| compound | system | theory | remark | result |
|---|---|---|---|---|
| (110) surface of silicon with every outermost atom terminated by a single hydrogen atom | etch step Cl2(g) → Cl (on a further H) + Cl (on the site's own Si and its neighbour Si), with the surface's Si-Si (the named bond) and Si-H parted, which frees HCl (the first reaction of Cl2 near the Si-Si chain bond of (*Si)(*SiH)SiCl2; once the site has reacted with 1 HCl), 1.25 nm² cell | rev-vdW-DF2//r2SCAN+rVV10 | not checked against measurements | adsorption energy before reaction (negative if bound) -0.27 eV; reaction energy (from the separated reactants to the product) -0.69 eV |
| α-cristobalite SiO2(101) with 4.9 F per nm² | etch step (*O)3SiF + ClF3(g) → (*O)2SiF2 + *OClF2 (ClF3 breaking the Si-O back bond), 1.63 nm² cell | HSE06-D3(BJ)//r2SCAN+rVV10 | not checked against measurements | adsorption energy before reaction (negative if bound) -0.23 eV |